DFT results

According to DFT-PBEsol, sodium bromide (NaBr) in Pm-3m has a hole mass (harmonic mean over directions) of 1.020 m_e.

At the DFT (r2SCAN) level, Fe2 Ge3 in P-4c2 (remark: doubtful: the gap is so narrow that the bands may be inverted) shows a hole mass (harmonic mean over directions) of 0.274 m_e.

According to PBEsol+D3, cubic CsTlCl3 in Fm-3m (-1.5% uniaxial strain along [111]) has a hole mass (harmonic mean over directions) of 0.493 m_e.

At the PBE+D3(BJ) level, ordered Mo0.75W0.25S2 in Pmm2 shows a hole mass (harmonic mean over directions) of 0.701 m_e.